- ZnNaCsS2, (001)-oriented film, around 8 Å in thickness, indices relative to the ordered structure's axes, outermost S exchanged for Te: PBEsol ionisation energy 4.79 eV
- GaSF, sheet: r2SCAN (remark: doubtful) EA 3.31 eV
- Co5Pd3 (space group R3m), (11-20) surface, 3.9 Å film: r2SCAN near-Fermi-level density of states (DOS, window half-width ≈ 0.2 eV) 0.866 states/eV per atom, DOS spin polarization near E_F -59.27 %, maximum local spin moment 2.230 μB
- trigonal ZnCd2SeTe2 (space group P3m1), bromine atom occupying a selenium lattice site (next to 3 Cd and 1 Zn), 1 out of 6: SCAN0 (remark: doubtful: a missing or small moment may come from starting with too little spin, or none) total spin magnetic moment of the cell 0.000 μB, maximum local spin moment 0.000 μB
- triclinic V5O12 (space group P1): WC maximum local spin moment 0.756 μB
- trigonal CoFe2 (11-20) surface (space group P-3m1), 7.9 Å thick layer: HSE06 vacuum work function 4.80 eV
- monoclinic CuMg2F8 (space group C2/m): PBEsol (remark: doubtful) spectral reflectance at 589 nm 17.50 %, k (589 nm) 1.000
- monoclinic Al2B4As3PSb2 (space group Cm): revTPSS (remark: doubtful: it includes the strain energy of another functional's geometry) E_form 0.10 eV atom⁻¹
- Ni2Co3Ru5 (space group Amm2): SevenNet-l3i5 (machine-learned potential) V/N 12.6 Å³/atom
- tetragonal Al4Co2TaTi (space group P4mm), hafnium atom occupying a tantalum lattice site, 1 out of 4: rev-vdW-DF2 (remark: doubtful: it includes the strain energy of another functional's geometry) substitution energy E_sub -0.45 eV
- In6P4SbAs (space group C222): HSE06 calculated band gap 0.79 eV
- rhombohedral Pt5W (10-10) surface (space group R32), 4.2 Å thick layer: PBEsol nearest-neighbor distance averaged over all atoms 2.492 Å, z_max − z_min of the slab's atomic positions 3.055 Å, shortest interatomic distance 2.397 Å
- orthorhombic VBr2I (space group Cmcm), chlorine atom occupying a bromine lattice site, 1 out of 16: rVV10 near-Fermi-level density of states (DOS, window half-width ≈ 0.4 eV) 0.613 states/eV per atom, DOS spin polarization near E_F 92.68 %, total spin magnetic moment of the cell 16 μB, maximum local spin moment 1.898 μB
- orthorhombic In2Te (010) surface (space group Cmcm), 12.9 Å thick layer: r2SCAN+SOC vacuum work function 4.48 eV
- NaBiTi2O6 (space group P4mm), neutral Bi interstitial, 30-atom cell, from the pure elements: SevenNet-0 (machine-learned potential) E_form 4.79 eV
- Ti5Mn4Co (space group P4/mmm), (110) surface, 8.3 Å film: BLYP (remark: doubtful: it includes the strain energy of another functional's geometry) surface energy σ 2.06 J/m2
- rock-salt PbTe (space group Fm-3m), Mn substituting for Pb, 1 in 16: DD-PBE0 total spin magnetic moment of the cell 5 μB, maximum local spin moment 4.351 μB
- AlZr3C2 MAX phase, oxygen atom occupying a carbon lattice site, with 25% oxygen: LDA near-Fermi-level density of states (DOS, window half-width ≈ 0.4 eV) 0.391 states/eV per atom
- monoclinic SrSbO2Cl (010) surface (space group P21/m), 4.2 Å thick layer: SCAN+rVV10 EA 3.03 eV
- tetragonal AlInZnTe4 (space group I-4), thallium atom occupying an indium lattice site, 1 out of 8: r2SCAN calculated largest energy gap near the Fermi level 1.092 eV, calculated HOMO-LUMO gap 1.092 eV
- Lu4Sc2Zn5Si (space group Cm): MACE-MPA-0 (machine-learned potential) E_form -0.41 eV atom⁻¹
- wurtz-stannite Cu2MgSiS4, lead atom occupying a copper lattice site, 1 out of 8: LDA (remark: doubtful: it includes the strain energy of another functional's geometry) substitution energy E_sub 2.61 eV
- triclinic NbOBr2 (space group P-1), two-dimensional crystal, 2-layer slab: r2SCAN+D3(BJ) ionisation energy 5.94 eV
- monoclinic Ni2Hf6CO (space group C2/m): PET-MAD-S 1.6 (machine-learned potential) bulk modulus B 153 GPa
- rhombohedral GaMg2 (10-10) surface (space group R32), 7.7 Å thick layer: HSE12 calculated band gap 0.00 eV
- orthorhombic NiRb2Sb2 (100) surface (space group Cmcm), 11.0 Å thick layer: PBEsol+U (remark: doubtful: it includes the strain energy of another functional's geometry) surface energy σ 0.28 J/m2
- orthorhombic SnCa2O4 (space group Pbam), palladium atom occupying a tin lattice site, 1 out of 4: GW (G0W0 from HSE06) calculated largest energy gap near the Fermi level 4.036 eV, calculated HOMO-LUMO gap 4.036 eV; vs experimental value: undoped SnCa2O4 (Pbam): band gap = 5.05 eV
- tetragonal ZnMgSe2 (110) surface (space group I-42d), 4.1 Å thick layer: r2SCAN ionisation energy 6.40 eV
- tetragonal Mo5Nb2Ti (space group I4/mmm): LDA (remark: doubtful: it includes the strain energy of another functional's geometry) mixing enthalpy with respect to Im-3m Ti3Mo5 and Im-3m Nb3Mo5 -5.807 meV/atom
- Mg3ZnS3Te (space group Pmm2): HSE06 calculated band gap 2.29 eV
- hcp Ru (space group P63/mmc): HSEsol calculated band gap 0.00 eV; vs experimental value: band gap = 0 eV (hexagonal, a metal, no gap)
- Zr3GeO8 (space group I-42m), La substituting for Zr (4-fold site), 1 in 6: LDA total spin magnetic moment of the cell 0.949 μB, maximum local spin moment 0.100 μB